DFT results

hexagonal HfZrB4 (P6/mmm), 2 + 2 superlattice
functional: HSE06
formation energy: -1.10 eV per atom